low-density amorphous structure of InGaZnO4 at 5.53 grams per cubic centimetre, Zn atom (bonded to 4 O; 2.66 Å from the defect) at interstitial H (charge +1; as a hydroxyl; nearest metals In at 2.5 Å, Zn at 2.6 Å, In at 2.6 Å, Zn at 2.7 Å and Ga at 2.9 Å) / HSE06 on r²SCAN geometries (remark: such values missed their lab check; a learned potential made the glass; includes a lasting rearrangement of the glass) / QCC C_Q for Zn-67: -38.6 MHz